Simulation summary

* SiO<sub>2</sub>(101) (α-cristobalite, 4.9 single silanols/nm²), band of the scissor of CH2 bonded to C and N (mixed with the antisymmetric deformation of CH3 bonded to C; 2 modes per cell) at the reacting site after the step O-SiMe3* + SiH2(NEt2)2 → O-SiH2(NEt2)* + SiMe3(NEt2) (earlier: SiMe3(NMe2) binds at O-H and loses NMe2 as HNMe2), 1.6 nm² cell: rev-vdW-DF2 (remark: such values missed their lab check in r2SCAN+rVV10; the product may have lower forms) intensity-weighted band center in the harmonic approximation 1447 1/cm